Simulation summary

m-hafnium oxide, complex of Nb incorporated on the Hf sublattice and N in an interstitial position, lowest formation energy configuration for each q
functional: DFT-r2SCAN
remark: not checked against measurements
relaxation volume ΔV_rel of the 0 charge state: 5.4 Å^3
slope of the defect formation energy versus biaxial strain in the (001) plane (tensile positive) for charge state 0: 77 meV/%
dE_f/dε (uniaxial stress ∥ [100], tensile ε > 0, q = 0): -28 meV/%

NF3 adsorbed on fluorinated bixbyite In2O3(111), with 3.4 bridging F per nm², coverage 0.56 per nm², reacted: split into NO (with O from the surface, unbound) and 3 × F (on In), 3 F-N bonds opened
functional: rev-vdW-DF2//r2SCAN+rVV10
remark: not checked against measurements; other products may be lower
energy change on reactive adsorption of the gas-phase molecule (negative if exothermic): -4.26 eV

single Co adatom on Cu(111) with Ge in a quarter of its top layer
functional: transition-state theory on PBEsol with r2SCAN+rVV10's prefactor
remark: not checked against measurements; the added element's arrangement is assumed
adatom hop rate per path along the easy diffusion direction at 25 °C: 1.7e+09 s⁻¹
adatom hop rate per path along the easy diffusion direction at 100 °C: 7e+09 s⁻¹
adatom hop rate per path along the easy diffusion direction at 250 °C: 3.6e+10 s⁻¹
adatom hop rate per path along the easy diffusion direction at 400 °C: 9e+10 s⁻¹

clean TiO2 anatase (101), ordered monolayer of the carboxylic acid C7H5F9O2 (R-COOH → RCOO* + H*, R = 1H,1H,2H,2H-perfluorohexyl, H* on a surface anion), 1-molecule cell, 2.58 molecules/nm²
functional: optB88-vdW on rev-vdW-DF2 geometries
remark: not checked against measurements
reaction energy per molecule relative to the uncoated surface and gas-phase molecules (negative = favorable): -2.16 eV

orthorhombic titanium disilicide in No. 70, I diffusing interstitially, stable configuration: substitutional I on the Si sublattice plus the ejected Si atom
functional: DFT-r2SCAN
remark: not checked against measurements; the small cell strains the interstitial, raising its energy; the small cell strains the saddle, raising its energy; one hop wasn't confirmed by a DFT saddle, so a barrier may be higher
activation barrier for 3D migration neglecting zero-point vibrational energy: 3.13 eV
migration energy for three-dimensional diffusion including zero-point energy: 3.12 eV

O in-diffusion at Al/Ni-terminated NiAl(110), O coverage 5.7 nm⁻² (4 per cell), least strongly bound atom, lowest-energy adsorption site → lowest-energy subsurface site (depth ≤ 2.15 Å), others stay on the surface
functional: RPBE + harmonic transition-state theory on rescaled rev-vdW-DF2 geometries and vibrations
remark: not checked against measurements; metastable, as a structure with another adatom moved lies lower; the saddle leads to a state with another adatom moved
base-10 logarithm of the rate constant in s⁻¹ at 200 °C: -7.2
base-10 logarithm of the rate constant in s⁻¹ at 300 °C: -3.7
base-10 logarithm of the rate constant in s⁻¹ at 400 °C: -1.2

the reaction Ti(N(CH3)2)2Cl2* → Ti(N(CH3)2)2Cl* + Cl* on Si/Ti-terminated Ti5Si3(0001)
functional: optB88-vdW//rev-vdW-DF2
remark: the same calculation in rev-vdW-DF2 missed its lab check; the program warned about an electronic state; the barrier may be far too high, as the path may not begin at the reactant's lowest pose; it probably has a faster way to split
E_TS − E_IS, with the adsorbed reactant as initial state: 0.54 eV
transition-state energy referenced to the vapour-phase reactant: -2.92 eV

amorphous InGaZnO4 with a surface OH density of 6.9 nm⁻², band of the O-H stretch of OH bonded to two Zn (one mode per cell) at the reacting site before the step O-H* + Si(OEt)4 → O-Si(OEt)3* + EtOH, slab model with a cell area of 1.2 nm²
functional: rev-vdW-DF2
remark: not checked against measurements; one small patch, and a learned potential made the glass
IR intensity per cell from the dynamic dipole normal to the surface: 14 km/mol

adsorbate-free CuO(111), reaction Cu* + 2 Hacnac(g) → Cu vacancy holding 2 H + Cu(acnac)2(g) (acnac = 4-iminopent-2-en-2-olate) at a top Cu atom (originally bonded to 3 O), in-plane supercell area: 1.39 nm2
functional: HSE06-D3(BJ)//r2SCAN+rVV10
remark: r2SCAN+rVV10 missed its lab check on which materials etch; another spin state is close in energy; r2SCAN+rVV10 distorts this crystal's cell
overall reaction energy per atom removed: -0.74 eV

α-Al2O3(0001) (hydroxylated, 15.3 μ-OH/nm²), ordered monolayer of the aminosilane C10H16F9NSi (O-H* + R-SiMe2(NMe2) → O-SiMe2R* + HNMe2, R = 1H,1H,2H,2H-perfluorohexyl), 2-molecule cell, 2.56 molecules/nm²
functional: rev-vdW-DF2
remark: this kind of calculation missed its lab check; such changes were mostly too negative
coating-induced vacuum level shift without band bending: 1.19 eV

In diffusion along the [1-100] symmetric tilt boundary with a (11-22) boundary plane in hcp Ru
functional: DFT-PBEsol
remark: the same calculation in r2SCAN missed its lab check
activation energy Q for diffusion parallel to [1-100], incl. any defect formation: 4.35 eV
activation energy Q for diffusion parallel to [11-2-3], incl. any defect formation: 3.86 eV
activation energy in the easiest direction minus the bulk value: -1.18 eV
Q_gb,min − Q_bulk + E_seg: -1.80 eV

amorphous Ga-Zn oxide (Ga:Zn = 5:1), Ga atom (bonded to 4 O; 3.41 Å from the defect) at an O vacancy with one H 2.9 Å away (charge -1; as H on metal; the missing O was bonded to 3 Ga; the metals nearest to the vacant site are Ga at 1.5 Å, Ga at 1.6 Å, Ga at 2.1 Å, Ga at 3.1 Å and Ga at 3.5 Å)
functional: DFT-r2SCAN
remark: such values missed their lab check; a learned potential made the glass; metals trap two of the electrons; the sign means little, as η is near 1
⁷¹Ga C_Q: 19.6 MHz
EFG asymmetry parameter η: 0.94

wurtzite AlN in P63mc, Ga on Al's site next to interstitial N, in its lowest form at each charge
functional: DFT-HSE06
remark: not checked against measurements
algebraically smallest eigenvalue of P_ij, the elastic dipole tensor, in the +1 charge state with E_F at the valence-band edge (positive if the crystal expands): 11.5 eV
P_2 (principal elastic dipole components ordered P_1 ≤ P_2 ≤ P_3, positive = expansive), q = +1, E_F = E_VBM: 15.5 eV
largest elastic dipole eigenvalue at charge +1, Fermi energy at the valence-band maximum (positive if the lattice expands): 25.4 eV

Sc/P co-doped tetragonal Hf0.5Zr0.5O2 (P42/nmc) with 9.38% Sc and 9.38% P on the cation sites, cell and ions relaxed to zero stress, single Hf13Zr13Sc3P3O64 SQS cell
functional: r2SCAN+rVV10
remark: the tetragonal cell is distorted, and is tetragonal only on average
Bader charge of Sc (average): 2.14 e
Bader charge of Hf (average): 2.73 e
Bader charge of Zr (average): 2.69 e
Bader charge of P (average): 3.87 e
Bader charge of O (average): -1.38 e

bimolecular gas-phase exchange Rh(C2H5)2Cl + Zn(C2H5)2 → Rh(C2H5)3 + Zn(C2H5)Cl
functional: ωB97X-D3(BJ)
ΔS of reaction at 1 bar and 298 K: -10.8 J/(mol K)
ΔZPE of reaction: 0.6 kJ mol⁻¹

gas-phase dissociation CoFCl(tmeda)⁺ → CoF(tmeda) + Cl⁺, tmeda: tetramethylethylenediamine
functional: ωB97M-V//ωB97X-D3(BJ)
remark: not checked against measurements
reaction energy for dissociation at 0 K: 9.84 eV

hexagonal niobium diboride in No. 191, vacancy-mediated Mg diffusion, replacing niobium, with a niobium-site vacancy as its partner
functional: RPBE on r2SCAN geometries
remark: not checked against measurements; activation energies built on it missed their lab check
barrier to migration parallel to the (001) plane: 6.08 eV
upper limit on the migration energy for diffusion in all three dimensions: 8.23 eV
peak energy of the highest impurity–vacancy exchange step, measured from the most strongly bound impurity–vacancy pair: 2.71 eV

amorphous In-Zn oxide (In:Zn = 2:1), In atom (bonded to 5 O; to 6 O without the defect; 2.23 Å from the defect) at an O vacancy (charge +2; the missing O was bonded to 3 In; nearest metals In at 1.9 Å, In at 2.2 Å, In at 2.5 Å, In at 3.0 Å and In at 3.2 Å)
functional: HSE06 on r2SCAN geometries
remark: such values missed their lab check, which had only other elements; a learned potential made the glass
QCC C_Q for In-115: 288 MHz

HZO in No. 7, complex of a vacancy on the O sublattice and a vacancy on the O sublattice, O site with Hf×2, Zr×2 at ⟨d⟩ = 2.19 Å plus O site with Hf×2, Zr×2 at ⟨d⟩ = 2.19 Å, spin moment 0 μB at q = 0, 1 μB at q = -1, metastable configuration for q = 0
functional: DFT-r2SCAN
remark: one charge is never the lowest (negative U); such energies were too low in their lab check
vertical electron photoionization energy of the defect in charge state -1: 1.03 eV

Si-O scission by HF2⁻(aq) in SiF3-OGa(OH)2(H2O) (Ga silicate cluster), 3 added explicit waters, c(etchant) = 1 mol/L, along the associative path
functional: ωB97M-V/C-PCM//B3LYP-D4
remark: this method missed its lab check; includes the metal's uptake of water; the metal may hold too few waters; forms with a further bridge, which can be much lower, were left out
ΔG for forming the fourth intermediate, an adduct, from the isolated reactants at 25 °C: -22.1 kJ mol⁻¹
ΔG of TS5 (Si–O cleavage) vs. separated reactants at 25 °C: -21.6 kJ mol⁻¹
relative Gibbs energy of the post-reaction complex (25 °C, separated reactants as zero): -25.6 kJ mol⁻¹

regular Hf-O bond near the interface of the (100) face of orthorhombic Hf0.5Zr0.5O2 on amorphous SiO2, 0.2 Å into the orthorhombic Hf0.5Zr0.5O2 from interface 1, total charge 0, reaction: among the atoms of Hf-O + HF, a step that breaks Zr-O, Hf-O, Hf-O, Hf-O, Si-O and F-H and forms Zr-O, Hf-O, Hf-O, Si-F and O-H
functional: RPBE
remark: one path at one site in one model; an end point may not be fully relaxed; the path dips below its end; not checked against measurements
final-state energy relative to the isolated neutral site and gas-phase HF: -0.42 eV

cubic potassium tantalate in No. 221, cubic perovskite, uniaxial tensile stress along [110], all other stress components zero
functional: DFT-r2SCAN
remark: run without spin, though a magnetic state lies lower at the highest stress; past the first instability in r2SCAN
d(K–O) of the most stretched bond at tensile strain ε = 45%: 4.091 angstrom

2H-MoSe2 (P63/mmc) with 6.25% of the Se atoms replaced by Cl (2.0×10²¹ cm⁻³), bulk vdW solid, neutral dopant array, undoped-host lattice parameters from r2SCAN+rVV10, site point group 3m, SOC off
functional: HSE06 on r2SCAN+rVV10 geometries
remark: not checked against measurements; another form is close in energy, and other methods may prefer it; its carriers are neither clearly free nor bound; the conduction band edge is ill-defined
doping-induced conduction band edge shift ΔE_c for the lowest split level (majority spin): -0.864 eV
spectral weight (lowest level of the split CB edge, majority spin): 12 %
shift ΔE of the second-lowest CBM-derived majority-spin level upon doping: -0.209 eV
percentage spectral weight of the second-lowest split CBM level, majority-spin channel: 37 %
majority-spin shift of the third-lowest conduction-band-edge sublevel upon doping: -0.084 eV
majority-spin spectral weight of the third-lowest split conduction-band-edge level: 23 %

α-cristobalite SiO2(101) surface with 4.9 single silanols/nm², etch step (*O)3SiF + H2O(g) → (*O)2SiF(OH) + *OH (H2O breaking the Si-O back bond; biaxially strained by +2%), lateral cell size: 1.70 nm²
functional: r2SCAN+rVV10
remark: charges from the smooth valence density
total QTAIM charge of the gas-derived atoms at the transition state: -0.04 e
net Bader charge on the atoms originating from the gas, with the products adsorbed: -0.08 e

polar Pca2₁ phase of HfO2 with 3.12 cat.% Sr and 6.25 cat.% Ta, cell and ions relaxed to zero stress, single Hf29Ta2SrO64 SQS cell
functional: DFT (LDA)
remark: not checked against measurements
cell length a: 5.190 angstrom
unit-cell edge b: 4.986 angstrom
unit-cell edge c: 5.008 angstrom

wurtzite GaN co-doped with Mg (25% of cation sites) and Ge (25% of cation sites), zero pressure, single Ga24Mg12Ge12N48 SQS realization, lowest switching path found with all atoms free to move independently, 48 f.u.
functional: HSE06 on r2SCAN+rVV10 geometries
calculated energy band gap (at the transition state): 2.4 eV

β-silicon nitride in No. 176, Ir in an interstitial position, charge +2, spin 1/2, about Ci symmetry, nucleus: Ir with 6 N at 2.26 to 2.54 Å, part of the defect and with the most spin
functional: PBEsol on HSE06 geometries
remark: transition-metal guests' couplings missed their lab check; much of the isotropic part may be the PAW potential's error; the PAW potential made test molecules' isotropic parts too large; the orbital term is left out, and may be large; the isotropic part lacks core polarization
¹⁹³Ir isotropic hyperfine coupling constant A_iso: 48.0 MHz

Nb on Hf's site in a stack of amorphous HfO2 between TiN(001) electrodes with 5.2 more O per nm², distance to the outermost electrode plane 2.6 Å, interface 1, neighbours: 1 N, 7 O, sheet density 8.6×10¹³ cm⁻²
functional: DFT-PBEsol
remark: one site in one model; not checked against measurements
formation energy at the electrode's Fermi level (against bcc Nb and hcp Hf): 2.34 eV

gaseous Rh(C5Me5)(C2H4), name: (ethylene)(pentamethylcyclopentadienyl)rhodium
functional: binary-encounter-Bethe (BEB) theory on G0W0 levels//ωB97X-D3(BJ)
remark: not checked against measurements
total electron impact ionisation cross-section at 50 eV: 40.0 Å²
total electron impact ionisation cross-section at 70 eV: 41.7 Å²
total electron impact ionisation cross-section at 100 eV: 40.2 Å²
total electron impact ionisation cross-section at 200 eV: 31.6 Å²
total electron impact ionisation cross-section at 500 eV: 18.4 Å²
total electron impact ionisation cross-section at 1000 eV: 11.1 Å²

polar Pca2₁ phase of Hf0.5Zr0.5O2 with 9.38 cat.% Y and 9.38 cat.% V, cell and ions relaxed to zero stress, single Hf13Zr13Y3V3O64 SQS cell
functional: DFT (LDA)
one third of the trace of the static dielectric tensor at fixed strain: 37.2
long-axis (a) static dielectric constant, strain-clamped: 32.9
static dielectric constant along b at fixed strain: 35.6
polar-axis (c) static dielectric constant, strain-clamped: 43.0

amorphous mixed oxide of indium, gallium and zinc in the atomic proportions 4:1:1, O atom (bonded to 1 In and 3 Zn; 3.79 Å from the defect) at interstitial H (charge -1; as a hydroxyl; nearest metals Zn at 2.4 Å, In at 2.5 Å, Zn at 2.7 Å, In at 2.8 Å and In at 3.0 Å)
functional: LAK on r2SCAN geometries
remark: such values missed their lab check; a learned potential made the glass; it may ionize in a larger cell; metals trap two of the electrons, and in HSE06 such forms are almost never as stable as charge +1
nuclear quadrupole coupling constant C_Q of ¹⁷O: 2.97 MHz

water-induced Si–O bond scission in aqueous SiF3-OSiH3 (a molecular model of SiO2), 1 further explicit water, in pure water, associative path
functional: r2SCAN-D4/SMD//B3LYP-D4
remark: this method missed its lab check; no saddle was found, so a constrained structure stands in for it
G(TS1) − G(separated reactants) for Si–O formation at 25 °C: 17.9 kJ mol⁻¹